tetragonal MgAg<sub>2</sub>Sn (P4/mmm, No. 123) / HSE (remark: doubtful) / mean Fermi velocity 11.76 10⁵ m/s
tetragonal PdAuSn (I4mm, No. 107) / HISS (remark: doubtful) / mean Fermi velocity 11.04 10⁵ m/s